Computed values

| formula | space group | system | functional | remark | result |
|---|---|---|---|---|---|
| WPt$_{5}$ (010) | Cmmm, #65 | 5.9 Å film | r2SCAN | - | avg. NN distance r$_{NN}$ 2.685 Å; distance between the top and bottom atomic planes of the slab 3.675 Å; shortest interatomic distance d$_{min}$ 2.683 Å |
| SrCuGaSi$_{2}$ | I$\bar{4}$m2, #119 | - | PBEsol | - | density of states N(E) averaged over approximately E$_{F}$ ± 0.4 eV 0.218 states/eV per atom |
| MnSb$_{4}$Se$_{7}$ | C2/m, #12 | neutral Sb vacancy (6-fold site), 36-atom cell | BEEF-vdW | not the ground state; doubtful: the moment doesn't fit the electron count, so bands are partly filled on this k-mesh | net magnetic moment of the simulation cell (spin only) 12.5 μ_B; maximum atom-resolved spin moment 3.968 μ_B |
| SnGe$_{2}$Si$_{2}$C | Cm, #8 | - | N12 | doubtful: it includes the strain energy of another functional's geometry | ΔE$_{f}$ 0.4 eV atom⁻¹ |
| Sr$_{3}$BeN$_{2}$O | P4/mmm, #123 | - | BEEF-vdW | doubtful: it includes the strain energy of another functional's geometry | ΔE$_{f}$ -1.4 eV atom⁻¹ |
| Hf2ZrSiC4 | P3m1 | - | HSE06 | - | ΔE$_{f}$ -0.2 eV atom⁻¹ |
| Ba$_{2}$Au$_{3}$InGa$_{4}$ | P$\bar{4}$m2, #115 | neutral Ga antisite on the Au site (4-fold site), 30-atom cell, from the pure elements | HSE06 | doubtful: it includes the strain energy of another functional's geometry | energy of formation 0.1 eV |
| MoRu | C2 | (100) surface, 3.5 Å film | PBEsol | - | surface energy per unit area 3.0 J/m2 |